DFT results

B1-MgO/B1-ZnO (110) superlattice, alternating 1 and 1 cation planes, zero stress by HSE06 on r2SCAN+rVV10 geometries (remark: not checked against measurements) → energy ΔE relative to a phase-separated mixture of 0.5 MgO (B1) and 0.5 ZnO (B4) 125.4 meV per formula unit